crystal & space group & case & theory & mean NN distance [Å] & Ga-site bond length averaged over the 4 nearest neighbours [Å] \\
\hline
BaSrGa$_{4}$O$_{8}$ & P1, triclinic & on the lattice of BaSrAl4O8 & DFT-PBEsol & 1.928 & 1.836 \\